Simulation summary

Within DFT-r2SCAN, the (101) surface of MoPt5Cu4 [P4/mmm] (10.9 Å film) is found to have a mean density of states in a window of roughly ±0.2 eV centred on EF of 0.710 states/eV per atom.
Fe_Co in SrCo2Al9 intermetallic [P6/mmm] (1 out of 4) was studied in DFT-r2SCAN, where its unit cell dimension a equals 7.877 Å, its c lattice constant equals 3.885 Å, its doped-site bond distance d_avg, averaged over the 9 nearest neighbours equals 2.433 Å and its volume change per atom equals 0.335 %.
The (100) surface of chromium nickel sulfide (Cr5NiS8) [P-1] (10.1 Å slab) was studied in DFT-r2SCAN (remark: not the ground state; doubtful), where its γ_surf equals 0.5 J m-2.
The (0001) surface of Nb4VSn2 [R-3m] (13.1 Å film) was studied in DFT-HSE06, where its net spin moment equals 0.1 μB per atom.
Within DFT (LDA), K2RbH2F (110) [I4/mmm] (5.6 Å slab) (remark: doubtful) is found to have a computed band gap Eg of 3.8 eV.
In_Sn in francium tin telluride (FrSnTe3) [P-1] (1 out of 6) was studied in DFT-HSE06, where its computed largest energy gap near the Fermi level equals 0.806 eV and its computed energy separation between the highest filled and lowest empty states equals 0.000 eV.
Ge7Si5C2 [R3m] was studied in DFT-r2SCAN, where its unit cell dimension a equals 3.738 Å and its c lattice constant equals 64.77 Å.
Within OFR2, Y3CuAl5 intermetallic [P-62m] (remark: doubtful: it includes the strain energy of another functional's geometry) is found to have a formation enthalpy of -0.5 eV atom⁻¹.
Neutral Pt_i in radium platinum bismuth oxide (RaPtBiO6) [P312] (27-atom supercell, referenced to the pure elements) was studied in DFT-PBEsol, where its E_form equals 2.8 eV.
Within DFT-HSE06, the (110) surface of Zr5NO2 [C2/c] (9.8 Å film) is found to have a computed band gap Eg of 0.0 eV.
A neutral Ta vacancy in TiTaNb [P3m1] (27-atom cell) was studied in HISS, where its mean density of states in a window of roughly ±0.4 eV centred on EF equals 0.971 states/eV per atom.
In4P2AsSb [I-42m] was studied in DFT-r2SCAN, where its unit cell dimension a equals 6.121 Å and its c lattice constant equals 12.22 Å.